monoclinic HfO2 in P21/c, interstitial Ru, net spin 1 μB at charge +3 and 2 μB at charge +2; HISS (remark: a lower electronic state was found; the spin is unsure; the host also self-traps holes; such barriers missed their lab check, and real ones can be far lower); hole capture barrier E_b (classical, CCD, initial charge state q = +2) 0.24 eV; non-radiative hole-capture barrier by Marcus theory, starting from charge state +2 0.01 eV